ferroelectric Pca2_1 Hf<sub>0.5</sub>Zr<sub>0.5</sub>O<sub>2</sub>(001) film sandwiched between Mo(110) electrodes under short-circuit conditions, 8 cation planes thick, ordered alloy, bcc Mo strained to fit the film, abrupt single-domain model, polarization counted from cubic fluorite, with 1/2 O removed and 1/2 N added for each outermost cation at its top interface | PBEsol with a finer k-mesh on r²SCAN+rVV10 geometries (remark: not checked against measurements) | energy difference between polarization states (up minus down) -0.15 J/m2